Simulation summary

* Rb3AgCu2F9 in P-1, triclinic: r2SCAN+U maximum sphere-projected spin moment 0.79 Bohr magnetons
* Ca3Pd2Sb2 in Pbcm, orthorhombic: r²SCAN ⟨V_Bader⟩(Ca) 14.8 Å3, ⟨V_Bader⟩(Pd) 26.1 Å3, ⟨V_Bader⟩(Sb) 36.9 Å3